* a-Al2O3 functionalized with OH at 7.2 groups/nm², surface O atom (bonded to H and 2 Al, and to Hf of the adsorbate; donating an H bond to O; 1.4 Å below the adsorbate-free surface's top heavy atom) beside intact adsorbed HfCl4, adsorbed at a surface density of 0.90 × 10¹⁴ per cm²: r2SCAN ΔSCF on r2SCAN+rVV10 geometries (remark: its lab check passed, but had no case like this; one small patch, and a learned potential made the glass; the surface is metastable, as it has a lower form; a bond of the surface opens) O 1s core-electron binding energy (CEBE) from the adsorbate-free substrate's vacuum level on a scale anchored to one measured line 537.38 eV, ΔBE(O 1s) vs. the substrate peak 1.35 eV, ΔBE_initial(O 1s) vs. substrate peak 1.13 eV, final-state component of the O 1s CLS (referenced to the substrate line) 0.22 eV
* the reaction WCl3* → WCl2* + Cl* on Si-terminated tetragonal WSi2(112): RPBE//rev-vdW-DF2 (remark: this method puts whole depositions too far uphill) reaction energy at infinite separation of the adsorbed species -0.60 eV
* rutile-type TiO2, (110) film strained 50% of the way to the lattice of IrO2, space group Cmm2: PBEsol (remark: not checked against measurements) strain energy referenced to the fully relaxed, stress-free cell 39.3 meV per formula unit, average in-plane stress (tensile positive) 4.0 GPa, in-plane misfit strain from the basal lattice constant (tensile positive) -1.31 %, c-parameter misfit strain imposed on the film plane (+ tensile, − compressive) 3.66 %
* amorphous InGaZnO4 (a-InGaZnO4), In atom (bonded to 5 O and 1 H; to 5 O without the defect; 1.79 Å from the defect) at interstitial H (charge -1; as H on metal; nearest metals In at 1.8 Å, In at 1.8 Å, Ga at 2.7 Å, Ga at 3.1 Å and In at 3.2 Å): HSE06 on r2SCAN geometries (remark: such values missed their lab check, which had only other elements; a learned potential made the glass; usually not the lowest form at this charge) ¹¹⁵In NMR quadrupolar coupling parameter C_Q -253 MHz
* the 180° domain wall on (110) in polar orthorhombic (Pca21) HfO2, a twin that exchanges a and b, by the operation (b,-a,-c): r2SCAN+rVV10 (remark: not checked against measurements; the cell's two walls differ) σDW 572.3 mJ/m², domain-wall migration barrier for a one-step shift of the whole wall, with O staying in its cation tetrahedron 132.1 mJ/m², 0 K critical field Ec for uniform domain wall translation without oxygen leaving its cation tetrahedron 13 MV/cm
* C in Fd-3m, interstitial C next to interstitial H, charge 0, spin 1/2, about Cs symmetry, nucleus: C with 4 C at 1.41 to 1.58 Å, 1.41 Å from the atom with the most spin: DD-PBE0 on HSE06 geometries isotropic ¹³C hyperfine coupling constant -24.2 MHz, dipolar part of the ¹³C hyperfine interaction, (A∥ − A_iso)/2 -1.46 MHz, atomic spin population (Voronoi partitioning) 0.000 electrons
* InAs (space group F-43m) doped with 6.6×10²⁰ cm⁻³ Sn occupying 3.7% of the In sublattice, neutral dopants in a periodic supercell, lattice constants fixed at the undoped r2SCAN+rVV10 values, without SOC: r2SCAN (remark: not checked against measurements) impurity scattering potential for electrons (rms matrix element times cell volume) at q = 0.60 Å⁻¹ and 1.21 eV from the conduction band edge 160 eV Å³
* gas-phase reaction Ir(acac)(chd) → Ir(acac) + chd, acac: acetylacetonato, chd: 1,3-cyclohexadiene: PBE0-D3(BJ) shortest Ir-C distance to the leaving ligand in the reactant 2.069 Å, longest Ir-C(leaving ligand) distance in the reactant geometry 2.103 Å, total bond order to the leaving ligand (Wiberg-Mayer analysis) 2.21, sum of Bader atomic charges over the leaving ligand in the reactant -0.14 e, non-ZPE-corrected dissociation energy to fragments in their unrelaxed geometries 638 kJ/mol